Compound, Space group, Case, Method, Remark, Result
AgCuAuSn, Pmmm, -, SG4, doubtful, Fermi-surface average of vF 11.12 10⁵ m/s
AuCu3-type UAl3, -, uniaxially strained by +1.5% along [001], TM, not the ground state; doubtful, Fermi-surface average of vF 2.521 10⁵ m/s
Hf2InN, R-3m, -1% uniaxial strain along [11-20], DFT (PBEsol), doubtful, Fermi-surface average of vF 4.604 10⁵ m/s
ZrPo, P63/mmc, +1% uniaxial strain along [1-100], PBEsol+SOC, doubtful, Fermi-surface average of vF 3.407 10⁵ m/s
DyCsSe2, R-3m, -, DFT (PBEsol), -, Fermi-surface average of vF 0.433 10⁵ m/s; spin polarization ratio near the Fermi energy -99.77 %; largest atomic spin magnetic moment 4.798 Bohr magnetons
α-Ta2C, P-3m1, -, GW (G₀W₀@PBE), doubtful, Fermi-surface average of vF 4.156 10⁵ m/s
YbPd2Pt, P4/mmm, (001)-plane biaxial strain: +0.8%, HSE06 hybrid DFT, -, Fermi-surface average of vF 2.375 10⁵ m/s; strain energy per atom 0.828 meV atom⁻¹; average in-plane stress (tensile positive) 0.976 GPa
CdSc2Zr, P4/mmm, -, N12, doubtful, Fermi-surface average of vF 2.153 10⁵ m/s
BaZrN2, R-3m, -1.6% biaxial strain in the (10-10) plane, DFT-LDA, -, Fermi-surface average of vF 3.018 10⁵ m/s
Pt2CuGa, P4/mmm, -, r2SCAN meta-GGA, doubtful, Fermi-surface average of vF 5.496 10⁵ m/s
TaRh, P4/nmm, -, DFT (PBEsol), doubtful, Fermi-surface average of vF 3.917 10⁵ m/s
LuBi, Pm-3m, -, HSE06 hybrid DFT, doubtful, Fermi-surface average of vF 5.843 10⁵ m/s
AgCu, P4/mmm, +1% uniaxial strain along [100], r2SCAN meta-GGA, doubtful, Fermi-surface average of vF 12.46 10⁵ m/s
MoPt3, Pm-3m, (001)-plane biaxial strain: -1.5%, DFT (PBEsol), doubtful, Fermi-surface average of vF 3.015 10⁵ m/s
TaMo, Fd-3m, -, PBEsol+SOC, doubtful, Fermi-surface average of vF 6.681 10⁵ m/s
SiPd2, I4/mmm, +1.12% shear strain between [100] and [001], r2SCAN meta-GGA, doubtful, Fermi-surface average of vF 8.275 10⁵ m/s
BaSrRhGe, R3m, -, optB88-vdW, doubtful, Fermi-surface average of vF 2.201 10⁵ m/s
PdS, P6_3/mmc, (0001)-plane biaxial strain: +1%, r2SCAN meta-GGA, doubtful, Fermi-surface average of vF 3.539 10⁵ m/s
PtCu3, Pm-3m, (110)-plane biaxial strain: +2%, r2SCAN meta-GGA, doubtful, Fermi-surface average of vF 5.738 10⁵ m/s
CsCl-type CoSi, Pm-3m, "-4.5% biaxial strain parallel to (001), zero out-of-plane strain", r2SCAN meta-GGA, -, Fermi-surface average of vF 3.497 10⁵ m/s; spin polarization ratio near the Fermi energy -48.99 %; largest atomic spin magnetic moment 0.680 Bohr magnetons; strain energy per atom 67.76 meV atom⁻¹; average in-plane stress (tensile positive) -23.56 GPa
In, Im-3m, -, r2SCAN meta-GGA, doubtful, Fermi-surface average of vF 15.99 10⁵ m/s
Hf2GaC, R3m, at 6 GPa, WC, -, Fermi-surface average of vF 5.774 10⁵ m/s
AgInSeTe, R3m, "+2.4% biaxial strain parallel to (0001), zero out-of-plane strain", WC, doubtful, Fermi-surface average of vF 3.034 10⁵ m/s
ZrV2, P6/mmm, -, AM05, doubtful, Fermi-surface average of vF 2.500 10⁵ m/s